ordered Ga0.375Al0.625As0.5Sb0.5 (R3m, No. 160)
functional: HSE06
theoretical widest gap near the Fermi level: 0.578 eV
theoretical gap between filled and empty levels: 0.578 eV

potassium uranium fluoride (KUF6) (R-3, No. 148), (11-20) surface plane, 11.5-Å-thick slab
functional: PBEsol
theoretical band gap: 0.30 eV

IrIn2 intermetallic (Fm-3m, No. 225)
functional: LDA
density of states within about 0.4 eV of the Fermi level: 0.469 states/eV per atom
shear modulus (Hill average): 33.20 GPa
Young's modulus (Hill average): 91.89 GPa
elastic constant C11: 174.9 GPa
elastic constant C12: 110.4 GPa
elastic constant C44: 33.83 GPa

platinum aluminum silicide (Pt6Al8Si) (R-3, No. 148)
functional: MACE-MPA-0 (machine-learned potential)
volume: 16.0 Å³ per atom